[r²SCAN] MgAl2As2 (#166): net magnetization = 0.00 μB/atom
[r²SCAN] LiClO2 (#138): electronic dielectric permittivity ε_el (r2SCAN meta-GGA) = 2.58
[r²SCAN-D4] CHA-framework SiO₂ (2 Ge, Cu sited at Ga): binding energy of CO = 148 kJ mol⁻¹, binding energy of N2 = 67.9 kJ mol⁻¹, binding energy of CO2 = 40.0 kJ mol⁻¹, diameter of the largest sphere that can pass through the pores = 3.0 Å
[RPBE] (0001) Ni2In2Ga surface (#164): ΔE_H (RPBE) = 0.05 eV, CO adsorption energy using the revised PBE functional of Hammer, Hansen and Nørskov = -0.62 eV, RPBE adsorption energy of H relative to that of CO = 0.67 eV
[r²SCAN] CdGa2O4 (#62): net magnetization = 0.00 μB/atom
[RPBE] (111) Cu7Ga surface (#225) (remark: relaxed again to a volume 8% larger than its try's): ΔE_H (RPBE) = -0.12 eV, CH3 adsorption energy using the revised PBE functional of Hammer, Hansen and Nørskov = 1.25 eV, RPBE adsorption energy of H relative to that of CH3 = -1.37 eV
[PBE-D3] GeF3(NMe2), 200 °C: energy of reaction on the oxide = -0.14 eV, log10 of the selectivity ratio in favor of oxide = 0.50, log₁₀ of the exposure needed for conformal coating of the hole (Pa·s) = 1.99, decimal logarithm of the fractional coverage on the more slowly coated surface = -0.14
[r²SCAN+rVV10] BaSrPtSb (F-43m): volume per atom = 30.3 Å³ per atom